Calculated properties

## Ta3Ir3Bi2 (Cm)
r²SCAN+rVV10 results
formation energy: -0.4 eV per atom

## monoclinic Co₂GaTaS₆ (P2₁/m)
r²SCAN+rVV10 results
formation energy: -0.8 eV per atom

## monoclinic Ca₅La₂Mn₈O₂₄ (Pm)
r²SCAN+U results
formation energy: -2.5 eV per atom

## monoclinic Mn₃SiSe₅ (P2₁)
r²SCAN+rVV10 results
formation energy: -0.8 eV per atom

## orthorhombic HfFeSi₃ (Cmmm)
r2SCAN results
formation energy: -0.4 eV per atom

## LiSiB6 (Cmce)
r2SCAN results
formation energy: -0.2 eV per atom

## cubic Ca₃AgO₄ (Pm3̄m)
r2SCAN results
formation energy: -2.5 eV per atom

## Ba3MgTe4 (P21/m)
r2SCAN results
formation energy: -1.8 eV per atom

## SbI2Cl7 (P-1)
optB86b-vdW results
formation energy: -0.6 eV per atom

## monoclinic Sr₄O₂(SO₄)S (P2₁)
r2SCAN results
formation energy: -2.5 eV per atom

## tetragonal BiNi₂AlO₆ (P4/nmm)
r²SCAN+U+rVV10 results
formation energy: -1.5 eV per atom

## monoclinic Ag₂Zn₂O₃(O₂) (C2)
r2SCAN results
formation energy: -0.7 eV per atom